Computed values

hafnium diboride (HfB<sub>2</sub>) (No. 191), neutral Hf vacancy (VHf), Δμ_Hf = 0 relative to the pure element by RPBE on rescaled r2SCAN geometries (remark: not checked against measurements) => defect formation energy 4.36 eV